We ran transition-state theory on rev-vdW-DF2//r2SCAN+rVV10 on the reaction HfCp(NMe2)3 → C11H22HfN3* + H* (by C-H scission; HfCp(NMe2)3 = (cyclopentadienyl)tris(dimethylamido)hafnium) at a full inhibitor layer of butanethiol (bound by BuSH → C4H9* + S* + ½ H2; 2.7 per nm²), less one molecule per cell, on bare W(110) surface (1.48 nm² surface unit cell, gas-phase pressure of 10 Pa) (remark: not checked against measurements; an unconfirmed saddle; assumes that the H is carried off; with estimated vibrations) and found that its log₁₀ of the net reaction rate per surface site (s⁻¹) at 150 °C, side reactions ignored is 3.3, its log₁₀ of the net reaction rate per surface site (s⁻¹) at 250 °C, side reactions ignored is 1.4 and its log₁₀ of the net reaction rate per surface site (s⁻¹) at 350 °C, side reactions ignored is 0.0.
When N in an interstitial position in AlSb is calculated with r2SCAN+rVV10 (remark: the spin is unsure; a lower state may be missing), the number of unpaired electrons per defect of charge +1 is 0.0, the number of unpaired electrons per defect of charge 0 is 1, the number of unpaired electrons per defect of charge -1 is 0.0, the number of unpaired electrons per defect of charge -3 is 0.0 and the N site-projected magnetic moment inside the PAW augmentation sphere, defect charge 0 is 0.03 Bohr magnetons.
When aluminum- and titanium-doped Pca2_1 HfO2 with the two dopants on 6.25% and 3.12% of the cation sites respectively and 1.56% of the O sites vacant for charge compensation (fully relaxed, one Hf29Al2TiO63 special quasirandom structure (SQS), single-domain, x_1 along the long axis and x_3 along P, with P referenced to fluorite) is calculated with GGA-PBEsol (remark: not checked against measurements), the elastic constant C44 is 72 GPa, the elastic constant C55 is 62 GPa and the elastic constant C66 is 102 GPa.
We ran r2SCAN molecular dynamics on one impact of a neutral 12 eV H atom on clean Si(100)-p(2×2) with buckled dimers (incident along the normal, aimed at a point 0.1 Å from the middle of the widest gap between the top atoms, on a line that passes 2.00 Å from Si 1.4 Å below the top and 0.10 Å from Si 2.7 Å below the top, slab at 0 K, depths below the host's highest atom, negative above it) (remark: one trajectory, not a mean) and found that its rise in potential energy 0.2 fs into the simulation is -0.17 eV, its rise in potential energy 1.5 fs into the simulation is -0.23 eV, its rise in potential energy 2.8 fs into the simulation is -0.37 eV, its rise in potential energy 4.1 fs into the simulation is -0.58 eV, its rise in potential energy 5.4 fs into the simulation is 3.80 eV and its rise in potential energy 6.4 fs into the simulation is 11.25 eV.
When the complex formed by an O monovacancy and a C-for-Al substitution in α-Al2O3 (charge +3, atom: C with 3 O at 1.29 to 1.30 Å, part of the defect) is calculated with HSE06 ΔSCF on r2SCAN geometries (remark: such values missed their lab check), the C 1s core-level shift with respect to C_Al in the +1 charge state is 0.66 eV.
We ran RPBE ΔSCF on r2SCAN+rVV10 geometries on a C atom (in C5H13O2Si; bonded to 2 H, C and Si) of reacted Si(nPr)(OMe)3 (split into C5H13O2Si (on Mo) and CH3O (on Mo)) on bare Mo(110) (coverage 0.65 per nm²) (remark: not checked against measurements; other products may be lower) and found that its core-level C 1s binding-energy shift (relative to C bonded to 2 H, C and Si in gaseous Si(nPr)(OMe)3, after adding the adsorbate-free surface's work function) is -1.21 eV.
When a Ga atom (bonded to 4 O; 2.76 Å from the defect) at interstitial H (charge -1; as a hydroxyl; nearest metals Ga at 2.3 Å, Zn at 2.4 Å, Zn at 2.7 Å, Ga at 2.8 Å and In at 2.9 Å) in amorphous InGaZnO4 with a low mass density of 5.53 g cm⁻³ is calculated with r²SCAN (remark: such values missed their lab check; a learned potential made the glass; metals trap two of the electrons, and in HSE06 such forms are almost never as stable as charge +1), the ⁷¹Ga quadrupolar coupling constant C_Q is 15.6 MHz and the quadrupolar asymmetry parameter ηQ is 0.22.
When Al_3/1T-PtSe2 (monolayer) (most stable three-dimensional or standing geometry) is calculated with r2SCAN+rVV10, the shortest Al-Al internuclear distance in the cluster is 2.66 angstrom, the distance to the nearest surface Se atom is 2.47 angstrom, the net Bader charge of the cluster is 2.83 e, the net Hirshfeld spin moment of the cluster is 0.1 Bohr magnetons and the energy to detach the cluster from the support with its shape held frozen (positive if bound) is 3.26 eV.
When an unsaturated bond on a Ga atom bonded to three N atoms, close to the interface of SiO2 on GaN(1-100) (0.6 Å from interface 1 on the GaN side) is calculated with HISS (remark: one site in one model; shallow levels aren't counted), the stable charge state at the VBM of GaN is 1 e and the q (EF at GaN CBM) is 0.00 e.
We ran scalar-relativistic r2SCAN on an isolated neutral Ti–Sb atom pair (energetically lowest electronic state obtained) and found that its HOMO eigenvalue at an interatomic distance of 0.6 Å is -3.44 eV, its HOMO eigenvalue at an interatomic distance of 0.7 Å is -3.57 eV, its HOMO eigenvalue at an interatomic distance of 0.8 Å is -3.95 eV, its HOMO eigenvalue at an interatomic distance of 0.9 Å is -3.91 eV, its HOMO eigenvalue at an interatomic distance of 1 Å is -4.74 eV and its HOMO eigenvalue at an interatomic distance of 1.1 Å is -3.60 eV.
When the reaction Ta(NMe2)5 → Ta(NMe2)4* + NMe2* (dissociative adsorption) on bare Ru(0001) surface (in-plane supercell area 1.01 nm²) is calculated with r2SCAN+rVV10 (remark: this method missed its lab check on barriers; crowded by its periodic images), the Ea (relative to the adsorbed state) is 0.42 eV, the relative energy of the transition state (zero = separated reactants) is -1.96 eV and the Ea,overall (largest energy increase from any state to a later one) is 0.42 eV.
When a Br-for-O substitution in m-HfO2 (3-coordinate O site, mean O–Hf bond length 2.08 Å, spin-only moments 0 μB (charge +3) and 1 μB (charge +2)) is calculated with r²SCAN (remark: it has rearranged away from the named sites; one charge is never the lowest (negative U); from an extrapolated curve; such values missed their lab check), the Franck–Condon energy EFC in final charge state +3, from the ground-state geometry of initial charge state +2 is 1.37 eV and the Huang–Rhys S of the final charge state +3 after a vertical transition at the geometry of charge state +2 is 52.
When the reaction Mg(Me2amd)* + Cl* → Mg vacancy + MgCl(Me2amd)(g) (Me2amd = N,N'-dimethylacetamidinate) at a top Mg atom (originally bonded to 5 Cl) on (10-14) surface of MgCl2 (1.56 nm² slab cell) is calculated with rev-vdW-DF2//r2SCAN+rVV10 (remark: not checked against measurements), the E_des(etch product) is 2.79 eV.
We ran rev-vdW-DF2 on TiBr3* → TiBr2* + Br* on the Si/Ti-terminated C54-TiSi2(131) surface (lattice parameters a < b < c) and found that its breaking Ti-Br bond distance at the TS is 3.47 angstrom, its modulus of the imaginary harmonic frequency of the transition structure on a rigid slab is 51 1/cm, its net Bader charge of the adsorbate at the transition state is -0.46 e and its ZPE correction to the forward barrier is -0.01 eV.
When Si (Fd-3m) substitutionally doped with 1.5×10²¹ cm⁻³ Bi (3.12 at.%) (periodic dopants in charge state q = 0, undoped lattice parameters from r2SCAN, w/o SOC) is calculated with r²SCAN (remark: not checked against measurements), the shift of the valence band maximum on doping, referenced to the host atomic cores is -0.048 eV, the unfolded spectral weight of the valence band maximum is 96 %, the projection of the VBM state onto Bi is 6.7 %, the CBM shift upon doping, with host-core alignment is -0.160 eV, the CBM spectral weight is 85 % and the Bi-projected weight of the conduction-band edge is 10 %.
We ran HSE06 on a vacancy of Ge next to interstitial F in zinc-blende SiGe (space group F-43m) (an ordered alloy, charge -2, spin 1/2, about Cs symmetry, nucleus: Si with 4 Ge at 2.40 Å, 6.13 Å from the atom with the most spin, mean of 2 alike) and found that its Voronoi spin population of the atom is 0.011 electrons, its PAW-sphere s spin population of the atom is 0.001 electrons and its integrated p spin density inside the atomic PAW sphere is 0.004 electrons.